crystal, symmetry, case, method, remark, result, experimental value
Nb2HfC3, Immm, dilute Cu solute, r2SCAN, -, enthalpy of dissolution per Cu atom 2.83 eV; enthalpy of solution of Cu at saturation 2.83 eV; lattice volume change per dissolved copper atom 8.6 Å³; heat of solution at saturation minus that from the element 0.00 eV, -
CoS2, P42/nmc, (201) surface, r²SCAN+rVV10, perhaps lowered by a distortion, E_surf 0.02 J m⁻², -
NiAsS, P213, -, r2SCAN, -, D_calc 5.97 g/cm^3; energy relative to competing phases -22 meV per atom; energy of cohesion 3.86 eV per atom; total DOS at the Fermi energy 0.49 per eV per atom, "density 5.9 g/cm³ (gersdorffite, average for mineral)"
Be3MgS4, Pmn21, -, r2SCAN, no self-trapped carrier was found, hole self-trapping energy 0.00 eV, -
Al2GaAgP2S2, Pmc21, -, HSE06, -, calculated band-gap energy 2.73 eV, -
Ga2SiS2, R3m, -, r²SCAN+D4, -, total magnetic moment per atom 0.00 Bohr magnetons per atom, -
Cd2Zn3I8, P21/m, -, r²SCAN+rVV10, -, heat of formation -0.60 eV per atom, -
AlRhSb, F-43m, -, PBEsol, -, heat of formation -0.55 eV per atom, -
Sr4BaO5, R-3m, -, "HSE06, on the structure from r²SCAN+rVV10", -, ion-clamped dielectric constant from the HSE06 hybrid functional 3.51, -
MgLi6SiAs4, I-42m, vacancy on the As sublattice, the study of a defect in DD-RSH-CAM (with r²SCAN's lattice and size correction), -, "DD-RSH-CAM donor ionization energy 0.55 eV; acceptor charge transition level (CTL) of the defect above EV in DD-RSH-CAM 1.67 eV; distance of the deepest charge transition level from the closer band edge, calculated with DD-RSH-CAM 0.55 eV", -
OsNi24Si7, Pm-3m, -, r2SCAN, -, total magnetic moment per atom 0.00 Bohr magnetons per atom, -
Mo3Ni2O8, P63mc, -, r²SCAN+rVV10, -, volume per atom 10.7 Å^3/atom, -
Cs2Ni5Mn2Al2O14, P-1, (001) surface, r²SCAN+U+rVV10, -, valence band maximum below the vacuum level 2.98 eV, -
Al9Co2La, I41/amd, "(101) surface, without spin polarization", r2SCAN, -, E_surf 1.16 J m⁻², -
Al2NaKTe2S2, P-1, -, r²SCAN+rVV10, -, heat of formation -1.15 eV per atom, -
LaAs2, P21/c, -, PBEsol, -, bulk modulus K 67 GPa, -